{"compound": "α-cristobalite SiO₂(101) slab bearing 4.9 single silanols (≡Si-OH) per square nanometer of surface", "system": "band of the skeletal bend at CH bonded to two C and Hf (the lower in wavenumber of 2 such; 2 modes per cell) at the reacting site after the step O-Hf(C5H5)(NMe2)(OH)* + H2O → O-Hf(C5H5)(OH)2* + HNMe2 (earlier: HfCp(NMe2)3 binds at O-H and loses NMe2 as HNMe2, then H2O replaces the grafted group's NMe2 with OH, releasing HNMe2), computational cell 1.6 nm² in area", "method": "r2SCAN+rVV10", "remark": "such values missed their lab check in r2SCAN+rVV10; the product may have lower forms", "intensity-weighted band centre (harmonic) [cm⁻¹]": 631, "harmonic frequency of the deuterated isotopologue (D replacing H) [cm⁻¹]": 551}
{"compound": "Si(001)-2×1 with all other surface sites capped by H", "system": "band of the umbrella of CH3 bonded to Si (one mode per cell) at the reacting site after the step SiH3CH3(g) → SiH3* + CH3* (at the two atoms of one dimer (bare Si and bare Si)), computational cell 2.4 nm² in area", "method": "rev-vdW-DF2", "remark": "the product may have lower forms", "harm. freq. [cm⁻¹]": 1227}
{"compound": "wurtzite gallium nitride", "system": "Li_Ga–In_Ga pair, charge -2, Cs symmetry, local vibrational mode: the 4th highest of 9, in a phonon gap", "method": "r2SCAN meta-GGA", "remark": "its lab check passed, but had no case like this", "harm. freq. [cm⁻¹]": 516}